MACE-MPA-0 (machine-learned potential) run on Nb2CrSi6 (space group C222) finished: formation energy = -0.5 eV/atom
PET-OMat-S (machine-learned potential) run on KAlSTe (space group I212121, orthorhombic) finished: lowest optical phonon at the zone centre (negative if imaginary) = 50.83 cm⁻¹
SOGGA11 run on Li3Y3Pd2PtSi3 (space group Cm, monoclinic), ordered Imm2 structure finished: computed band gap = 0.8 eV
r2SCAN run on beta-MnB, +0.75% (010) biaxial strain finished: density of states within about 0.2 eV of the Fermi level = 0.222 states/eV per atom, spin polarisation near the Fermi level = -25.30 %, largest spin moment on one atom = 2.304 μB, energy relative to the unstrained cell = 1.441 meV/atom, mean in-plane stress, positive in tension = 3.780 GPa
SevenNet-l3i5 (machine-learned potential) run on W5Mo4Fe (space group P4/mmm, tetragonal) finished: lowest optical phonon at the zone centre (negative if imaginary) = -28.17 cm⁻¹
r²SCAN+rVV10 run on FeSeSN3Cl2 (space group P-1, triclinic) finished: formation energy = 0.0 eV/atom
MACE-MPA-0 (machine-learned potential) run on NbTiN (space group P4/nmm) finished: lowest optical phonon at the zone centre (negative if imaginary) = 94.63 cm⁻¹
rVV10 run on C13H9BrN2O2Se (space group P21/c, monoclinic) (remark: doubtful) finished: hole mass (harmonic mean over directions) = 5.386 m_e